{"compound": "Mg2ZnIrO6", "space_group": "R3", "method": "DFT-r2SCAN", "hole mass (in the ab plane) [m_e]": 4.1, "hole mass (along c) [m_e]": 4.2}
{"compound": "triclinic C12H44Cl6N6O4", "space_group": "P-1, #2", "method": "r2SCAN+rVV10", "energy above hull [meV/atom]": 110, "cohesive energy [eV/atom]": 3.85, "density [g/cm³]": 1.43}
{"compound": "cubic AlBa2O6Ta", "space_group": "Fm-3m, #225", "method": "DFT-r2SCAN", "gap slope with pressure [meV/GPa]": 8.9, "calculated gap slope with log volume [eV]": -1.59, "calculated least direct gap slope with log volume [eV]": -1.59, "hydrostatic bulk modulus [GPa]": 178}
{"compound": "monoclinic Br5CoCuK", "space_group": "C2/c, #15", "method": "r2SCAN+U+rVV10", "nearest neighbours (Co–Br) [Å]": 2.39, "nearest neighbours (Cu–Br) [Å]": 2.42, "nearest neighbours (K–Br) [Å]": 3.29}
{"compound": "ScRhIrGa", "space_group": "F-43m", "method": "DFT-r2SCAN", "electrons per atom (filled shells, Ga 4s)": 1.2, "band centre from the Fermi level (filled shells, Ga 4s) [eV]": -7.68, "electrons per atom (filled shells, Ga 4p)": 2.3, "band centre from the Fermi level (filled shells, Ga 4p) [eV]": -4.12}
{"compound": "cubic InY7", "space_group": "Fm-3m, #225", "method": "DFT-r2SCAN", "electrons per atom (filled shells, Y 4d)": 2.0, "band centre from the Fermi level (filled shells, Y 4d) [eV]": -0.91, "electrons per atom (filled shells, In 5s)": 1.2, "band centre from the Fermi level (filled shells, In 5s) [eV]": -5.46, "electrons per atom (filled shells, In 5p)": 2.6, "band centre from the Fermi level (filled shells, In 5p) [eV]": -1.59}
{"compound": "tetragonal Ca2Ga3GeRh4", "space_group": "P-4m2, #115", "method": "DFT-r2SCAN", "reflectance (450 nm) [%]": 57, "reflectance (550 nm) [%]": 60, "reflectance (633 nm) [%]": 59, "reflectance (650 nm) [%]": 59}
{"compound": "Ba2PbNpO6", "space_group": "C2/m", "method": "r2SCAN shifted to the HSE06 gap", "refractive index at 589 nm (nearly perpendicular to the bc plane)": 2.36, "refractive index at 589 nm (along b)": 2.37, "refractive index at 589 nm (at 5° from c)": 2.39}